Experiment gives FeS (P-62c) a density of 4.83 g/cm³ (troilite, 298 K, X-ray cell volume). Experiment gives FeS (phase not stated) a cohesive energy of 792 kJ/mol (heats of formation). At the r²SCAN level, troilite (iron monosulfide) in #190 shows an E_hull of 41 meV atom⁻¹, a cohesion energy of 4.32 eV/atom and a density of 4.84 g/cc.
According to r²SCAN, Sc6MnSn2 in P-62m has a Sc 3d projected DOS at the Fermi level (states/eV per Sc atom) of 0.73, a Mn 3d projected DOS at the Fermi level (states/eV per Mn atom) of 0.74, a Sn 5s projected DOS at the Fermi level (states/eV per Sn atom) of 0.008 and a Sn 5p projected DOS at the Fermi level (states/eV per Sn atom) of 0.28.
At the r²SCAN+rVV10 level, Np2MnK3Te6 in #12 shows a net magnetization of 1.0 μB per atom.
At the r²SCAN level, PbGe2O6 in P-31m shows a mean Bader charge on lead atoms of 2.26 e, a mean Bader charge on germanium atoms of 2.56 e and a mean Bader charge on oxygen atoms of -1.23 e.
At the r²SCAN level, Ga2ZnY2 in #12 shows an average QTAIM atomic volume of Y of 17.5 Å3, an average QTAIM atomic volume of Zn of 19.9 Å3 and an average QTAIM atomic volume of Ga of 25.9 Å3.
At the r²SCAN level, ScSbO3 in R3m shows a m* of holes parallel to the (001) plane of 1.6 m₀ and a hole eff. mass (c direction) of 12 m₀.
According to HSE, Tc2CoRbO8 in #147 has a calculated direct band gap of 0.18 eV.
At the r²SCAN level, Pt5RhW2 in #38 shows an atomic volume of 15 Å3/atom.
According to r²SCAN, EuZnB5O10 in P21/c has an E_VBM − E_VBM(opposite spin) of 0.15 eV and an opposite-spin conduction band edge above the CBM of 3.90 eV.
According to r²SCAN, Ag2TlF6 in #14 has a F 2p electron count per atom (filled states) of 5.6 and an occupied F 2p band center relative to the Fermi level of -3.89 eV.
According to r²SCAN, Zn4Rh5Mg in #123 has an elastic stiffness constant C11 of 249 GPa, an elastic stiffness constant C12 of 143 GPa, an elastic stiffness constant C13 of 141 GPa, an elastic stiffness constant C33 of 246 GPa, an elastic stiffness constant C44 of 104 GPa and an elastic stiffness constant C66 of 105 GPa.
According to r²SCAN+U, V3AlO6 in #5 has a conduction-band effective mass of 13.00 m₀.
At the r²SCAN level, RhHf2Ge2 in #12 shows a Hf 5d projected DOS at the Fermi level (states/eV per Hf atom) of 0.51, a Rh 4d projected DOS at the Fermi level (states/eV per Rh atom) of 0.39, a Ge 4s projected DOS at the Fermi level (states/eV per Ge atom) of 0.008 and a Ge 4p projected DOS at the Fermi level (states/eV per Ge atom) of 0.13.
At the r²SCAN+rVV10 level, Ta2InSe4 in #44 shows a reflectivity for light of wavelength 450 nm of 41 %, a reflectivity for light of wavelength 550 nm of 33 %, a reflectivity for light of wavelength 633 nm of 32 % and a reflectivity for light of wavelength 650 nm of 33 %.
According to r²SCAN, Ga2RhFe in #123 has a ρ × λ (worst axis) of 30.8 ×10⁻¹⁶ Ω m².
According to r²SCAN, Mo6VTa in #65 has an elastic stiffness constant C44 of 154 GPa, an elastic stiffness constant C55 of 90.0 GPa and an elastic stiffness constant C66 of 91.9 GPa.
At the r²SCAN level, Sr2PtGa3 in P63/mmc shows a Vzz at the Sr nucleus of 3.76 ×10²¹ V/m², a ηQ(Sr) of 0.00, a magnitude of CQ(Sr) of 27.8 MHz, a frequency of the uppermost Sr NQR line of 4.63 MHz, a Vzz at the Ga nucleus of -6.37 ×10²¹ V/m² and a ηQ(Ga) of 0.07.
According to r²SCAN+rVV10, Nb4SiTe4 in #55 has a mean Bader charge on niobium atoms of 0.99 e, a mean Bader charge on silicon atoms of -1.12 e and a mean Bader charge on tellurium atoms of -0.71 e.
According to r²SCAN+rVV10, Y6AuBi2 in P-62m has a plasma frequency ωp of 2.16 eV, a Fermi-surface rms average of vF of 2.92 ×10⁵ m/s, a ρ0λ product of 33.6 ×10⁻¹⁶ Ω m², a minimum unscreened plasma frequency of 1.36 eV, a maximum plasma frequency of 3.22 eV and a ρλ product along the best axis of 16.0 ×10⁻¹⁶ Ω m².
According to r²SCAN+U+rVV10, CrNp2Cl8 in C2/m has a m(Cr) of -3.45 μ_B and a m(Np) of 3.66 μ_B.
At the r²SCAN level, MgIrAs in Pnma shows a minimum iridium–arsenic bond distance d_min of 2.47 angstrom and a minimum magnesium–arsenic bond distance d_min of 2.82 angstrom.
At the r²SCAN level, ZrOS (zirconium oxide sulfide) in #198 shows a magnitude of CQ(O) of 1.55 MHz, a frequency of the uppermost O NQR line of 0.466 MHz, a Vzz at the S nucleus of -1.86 ×10²¹ V/m², a ηQ(S) of 0.00, a magnitude of CQ(S) of 3.12 MHz and a frequency of the uppermost S NQR line of 1.56 MHz.
According to r²SCAN, CdCu2O3 in #59 has an E_f of -0.9 eV/atom.
At the r²SCAN level, AuKCO3 in #73 shows a conduction-band density-of-states effective mass of 1.9 m₀, a 300 K effective density of conduction-band states NC of 6.8e+19 per cm³, an energy separation between the two lowest conduction bands of 0.17 eV, an effective mass of holes of 1.2 m₀, a hole DOS effective mass of 4.0 m₀ and an effective valence band density of states (300 K) of 2e+20 per cm³.